formula & space group & case & theory & remark & result \\
\hline
MoNbSe3S & P3m1 & - & PBE+D3(BJ) & - & enthalpy of formation -0.84 eV/atom \\
CoNiSi4 (cobalt nickel silicide) & C2/m & uniaxial strain ∥ [100]: -1.2% & PET-OMat-S (machine-learned potential) & - & average volume per atom 12.9 Å³/atom \\
MgAl2TiO6 (magnesium aluminum titanium oxide) & P4/mmm & - & MACE-MPA-0 (machine-learned potential) & without LO-TO splitting & highest phonon wavenumber at q = 0 (without LO–TO splitting) 856 cm-1 \\
LiAgB2Si2 & P-3m1 & at 6 GPa & PBE & - & average volume per atom 12.6 Å³/atom \\